HISS gives the (11$\bar{2}$0) facet of Pb$_3$MgS$_4$ (R$\bar{3}$m) (d$_{slab}$ = 4.0 Å) a theoretical band gap of 3.33 eV. HISS predicts that Al$_8$CuRu$_3$ (Immm) has a theoretical band gap of 0.00 eV.